Computed values

C-on-O substitutional defect near the amorphous Al2O3/amorphous InGaZnO4 heterointerface, distance from interface 1 into the amorphous InGaZnO4: 1.2 Å / HISS (remark: one site in one model; a metastable level in HSE06; a nearby site is lower; a lower state of another sort isn't counted; includes a wider rearrangement of the stack; an unsure charge correction; the same calculation in HSE06 missed its lab check) / transition level above valence band of amorphous InGaZnO4 (+5/+4) 1.18 eV
single oxygen vacancy flanked by 2 N that substitute for 2 O, near the interface of amorphous SiO2 on amorphous InGaZnO4, distance from interface 1 into the amorphous SiO2: 0.3 Å / HSE06 (remark: one site in one model; a metastable level; involves a charge at which two N have bonded as N2 or its anion; includes a wider rearrangement of the stack; an unsure charge correction; this method missed its lab check) / transition level above valence band of amorphous InGaZnO4 (+6/+5) 1.17 eV